At the DFT (r2SCAN) level, plutonium iridium boride (PuIr₃B₂) [P6/mmm, no. 191] (+0.8% equibiaxial strain in (0001)) shows a net spin moment of 0.9 μB/atom.